DFT results

HSEsol predicts that antiperovskite Ca3SnO (Pm-3m) (+1.2% shear strain between [001] and [110]) has a calculated minimum direct energy gap of 0.344 eV.

SevenNet-l3i5 (machine-learned potential) predicts that Ti₆GaAs (P6̄m2) has a compression modulus of 139 GPa.